First-principles data

compound	space group	theory	closest La–Te contact distance [angstrom]	closest Ac–Te contact distance [angstrom]	closest K–Te contact distance [angstrom]
AcK<sub>3</sub>La<sub>2</sub>Te<sub>6</sub>	C2/m	r2SCAN+rVV10	3.25	3.32	3.49